Within rev-vdW-DF2//r2SCAN+rVV10, the reaction Al* + HCOOH(g) → Al(HCOO)* + H* (on O) at a top Al atom (originally bonded to 3 O) on bare a-Al₂O₃ (1.11 nm² cell) (remark: not checked against measurements; one patch of a glass that a learned potential made) is found to have a ΔE_rxn for the ligand-uptake step of -2.51 eV.
A Ga atom (bonded to 5 O; 2.97 Å from the defect) at interstitial H (charge -1; as a hydroxyl; nearest metals Zn at 2.3 Å, Zn at 2.4 Å, Ga at 3.0 Å, In at 3.0 Å and Zn at 3.0 Å) in a-InGaZnO₄ at a low density of 5.53 g/cm³ was studied in LAK on r2SCAN geometries (remark: such values missed their lab check; a learned potential made the glass; metals trap two of the electrons, and in HSE06 such forms are almost never as stable as charge +1; includes a lasting rearrangement of the glass), where its ⁷¹Ga C_Q equals -17.7 MHz.